Q: What does MACE-MPA-0 (machine-learned potential) give for monoclinic ZrS2 (P2_1/m)?
A: The formation energy from the elements is -1.49 eV/atom.
Experimentally, ZrS2 (hexagonal, P-3m1) has a formation enthalpy of -577.4 kJ/mol (298 K).

Q: What does r2SCAN meta-GGA give for monoclinic AuAlSeS (Cm)?
A: The average volume per atom is 21.1 Å³ per atom.

Q: What does TPSSh give for neutral antisite Se on the Si sublattice in monoclinic KLaSiSe4 (P2_1) (28-atom supercell)?
A: The computed largest spacing between adjacent energy levels near the Fermi level is 1.791 eV and the computed energy gap between occupied and unoccupied states is 1.791 eV.

Q: What does DFT (PBEsol) give for tetragonal Y5Cd (P4/mmm)?
A: The average volume per atom is 29.1 Å³ per atom.

Q: What does HSE06 hybrid DFT give for a tetragonal Ba2YO3F(100) slab (P4/nmm) (6.5 Å thick film)?
A: The E_vac − E_VBM is 4.36 eV.

Q: What does HSE06 hybrid DFT give for Cr substituting for W in WV2O6 (P42/mnm) (1 in 4)?
A: The energy of substitution is 1.10 eV.

Q: What does N12-SX give for a neutral Mg-on-Sn antisite in MgIn2SnO6 (R3) (40-atom cell)?
A: The computed largest spacing between adjacent energy levels near the Fermi level is 2.905 eV, the computed energy gap between occupied and unoccupied states is 0.571 eV, the net magnetic moment of the simulation cell (spin only) is 2 Bohr magnetons and the maximum site-projected spin moment is 0.419 Bohr magnetons.

Q: What does SCAN+rVV10 give for vanadium-site Li in cubic VIr3 (Pm-3m) (1-in-8 replacement)?
A: The near-Fermi-level density of states (DOS, window half-width ≈ 0.4 eV) is 0.599 states/eV per atom.